First-principles data

formula, symmetry, theory, unit-cell edge length a [Å], cell parameter along the c axis [Å]
Hf1 S1 Se1, #156, PBE+D3(BJ), 3.660, 5.912